{"formula": "Ba2ZrTiO6", "sg": "Pmm2", "case": "+0.8% uniaxial strain along [100]", "xc": "DFT-PBEsol", "maximum distance from O to its first-shell neighbors [Å]": 2.116, "strain averaged over the two transverse directions [%]": -0.193}
{"formula": "Zn2SO4", "sg": "P2/c", "case": "+0.75% biaxial strain in the (001) plane", "xc": "PBE+D3(BJ)", "maximum distance from O to its first-shell neighbors [Å]": 1.510, "perpendicular strain ε_⊥ along the (001) normal [%]": -0.715}
{"formula": "Ta2O5", "sg": "Pmm2", "xc": "DFT (LDA)", "maximum distance from O to its first-shell neighbors [Å]": 2.120}
{"formula": "LuNbO4", "sg": "P2/c", "case": "+1.5% biaxial strain in the (001) plane", "xc": "DFT (r2SCAN)", "maximum distance from O to its first-shell neighbors [Å]": 1.972, "perpendicular strain ε_⊥ along the (001) normal [%]": -1.088}